At the hybrid DFT (HSE06) level, Ba2Au3P3 [Immm] shows a volume of 22.8 Å³/atom.